Simulation summary

Within r2SCAN on HSE06 geometries, Nb on Hf's site next to Sn on Hf's site in monoclinic HfO2 (P21/c) (charge 0, spin 1/2, about C1 symmetry, nucleus: Hf with 7 O at 2.05 to 2.25 Å, 3.4 Å from the atom with the most spin) (remark: hardly checked against measurements for such a metal; the isotropic part lacks core polarization) is found to have an isotropic component of the ¹⁷⁷Hf hyperfine tensor of 7.32 MHz and an axial part (A∥ − A$_{iso}$)/2 of the ¹⁷⁷Hf hyperfine tensor of 0.51 MHz. Mg_i at the core of the undissociated 60° dislocation in cubic Si (Fd$\bar{3}$m, cubic) (Burgers vector 1/2⟨110⟩, line along ⟨110⟩, glide plane (111), core structure: glide set, with a 5/7 ring and its core atoms paired along the line, one defect per 15.4 Å of line) was studied in r²SCAN (remark: not checked against measurements), where its core-site defect level (+1/0) above bulk E$_{v}$ equals 0.30 eV and its (+2/+1) transition level above the bulk valence band maximum for the defect in bulk material equals 0.58 eV. Within optB88-vdW//rev-vdW-DF2, the reaction RuCl2(CO)3* + H* → RuCl(CO)3* + HCl* on Al-terminated RuAl(100) precovered with 13.0 H per nm² (1.07 nm² cell) (remark: the same calculation in rev-vdW-DF2 missed its lab check on clean surfaces' barriers; the layer rearranges into a higher form than its reference, and a lower one may exist; it may split as it lands; only an estimate, as no saddle converged) is found to have an energy barrier measured from the isolated adsorbed reactants of 2.35 eV. Within r2SCAN+rVV10, a substrate-free Hf$_{0.5}$Zr$_{0.5}$O$_{2}$ film with a thickness of 8 cation layers, cut parallel to the (101) plane of the polar Pca21 crystal (polar axis ∥ c, Hf–Zr alternating planes, +1.5% biaxial strain, 1(OH⁻ on +P face + H⁺ on −P face) per 38 Å²) (remark: not checked against measurements) is found to have a percent change in the distance between cation planes 1 and 2 with respect to the bulk (counting from the positively polarized surface) of -23.1 %, a percent change in the distance between cation planes 2 and 3 with respect to the bulk (counting from the positively polarized surface) of 8.9 %, a percent change in the distance between cation planes 3 and 4 with respect to the bulk (counting from the positively polarized surface) of -2.5 %, a percent change in the distance between cation planes 4 and 5 with respect to the bulk (counting from the positively polarized surface) of 1.7 %, a percent change in the distance between cation planes 5 and 6 with respect to the bulk (counting from the positively polarized surface) of -2.2 % and a percent change in the distance between cation planes 6 and 7 with respect to the bulk (counting from the positively polarized surface) of 5.5 %. Mg on Si's site next to O on C's site in 4H-SiC (P63mc) (4H polytype, charge -1, spin 1/2, on the hexagonal site of C and the quasi-cubic site of Si, about Cs symmetry, nucleus: C with 4 Si at 1.88 to 1.90 Å, 3.57 Å from the atom with the most spin) was studied in HSE06, where its isotropic HFCC for ¹³C equals 14.6 MHz, its ¹³C anisotropic hyperfine parameter b (A∥ = a + 2b) equals 0.26 MHz, its local spin population from Voronoi analysis equals 0.003 electrons and its s-projected spin magnetization within the atom's PAW sphere equals 0.002 electrons. Within HISS, an O–P defect pair (O$_{\mathrm{i}}$–P$_{\mathrm{Si}}$) in quartz (SiO$_{2}$) (P3$_{2}$21, trigonal) (M$_{tot}$ = 0 μ_B at q = +1, M$_{tot}$ = 1 μ_B at q = 0, metastable state at q = 0) (remark: a lower electronic state was found; one vibration describes it poorly; such barriers missed their lab check, and real ones can be far lower) is found to have a classical hole capture barrier at charge 0 from the configuration coordinate diagram of 0.17 eV. Within r²SCAN, C trapped at a vacancy of N in Ta2N (P-31m) (the lowest of the inequivalent N sites, C next to 6 Ta) is found to have a smallest ħω of the three localized C modes in a rigid host lattice of 83 meV, a ħω_2 of C in the frozen host (ω$_{1}$ ≤ ω$_{2}$ ≤ ω$_{3}$) of 84 meV and a highest C vibrational frequency ħω in the rigid-lattice approximation of 84 meV. A Zn–Hf defect pair (Zn$_{\mathrm{Ga}}$–Hf$_{\mathrm{Ga}}$) in monoclinic Ga$_{2}$O$_{3}$ (charge +1, spin 1/2, on the Ga site with 4 O at a mean 1.84 Å and the Ga site with 6 O at a mean 2.00 Å, about C1 symmetry, nucleus: Ga with 6 O at 1.92 to 2.06 Å, 2.02 Å from the atom with the most spin) was studied in HSE06 (remark: the sign means little, as η is near 1), where its ⁶⁹Ga quadrupolar coupling constant C$_{Q}$ equals 10.1 MHz and its electric field gradient asymmetry parameter equals 0.98. Zn on Zr's site in monoclinic ZrO2 (P21/c) (charge -1, spin 1/2, about C1 symmetry, nucleus: Zn with 3 O at 2.00 to 2.05 Å, part of the defect, 2.6 Å from the atom with the most spin) was studied in PBEsol on HSE06 geometries (remark: this charge is never the stable one), where its eQV_zz/h (⁶⁷Zn) equals 21.7 MHz and its local spin population from Voronoi analysis equals 0.013 electrons. Within PBEsol on HSE06 geometries, a Zn–Al defect pair (Zn$_{\mathrm{Ga}}$–Al$_{\mathrm{Ga}}$) in wurtzite GaN (P6$_{3}$mc, hexagonal) (charge 0, spin 1/2, about C1 symmetry, nucleus: Ga with 4 N at 1.93 to 1.96 Å, 1.95 Å from the atom with the most spin, the 2nd highest in isotropic coupling's size of 3 such) (remark: the isotropic part lacks core polarization) is found to have an isotropic hf interaction constant a of ⁶⁹Ga of -45.8 MHz and a dipolar hyperfine coupling T(⁶⁹Ga) (A∥ = A$_{iso}$ + 2T) of 1.85 MHz. Within RPBE, Ti diffusion along the coincidence interface of Mo(110) with Ti-terminated TiN(111) (14:13 surface unit cells, twist angle 0.8°, in-plane strain in TiN of 0.2% and -2.7%) (remark: the same calculation in r2SCAN missed its lab check; an idealized interface) is found to have a vacancy-mediated migration barrier of substitutional Ti on Mo sites along [$\bar{1}$11], as an Ti–vacancy pair of 1.32 eV and a vacancy-mediated migration barrier of substitutional Ti on Mo sites along [1$\bar{1}$2], as an Ti–vacancy pair of 1.32 eV. Within RPBE, Ti2AlN (P63/mmc) (MAX-phase structure, in tension along [0001], other stresses relaxed) (remark: not checked against measurements) is found to have an engineering strain corresponding to the ideal tensile strength of 20 %.